* Br₄RbSTa (C2, No. 5): HSE06+D3(BJ) computed maximum gap around the Fermi energy 2.980 eV, computed energy gap between occupied and unoccupied states 2.980 eV
* perovskite copper selenite, Se-site Te (TeSe), 25% Te: HSE12 (remark: doubtful) computed maximum gap around the Fermi energy 3.745 eV; vs expt.: undoped CuSeO3 (phase not stated): band gap = 3.9 eV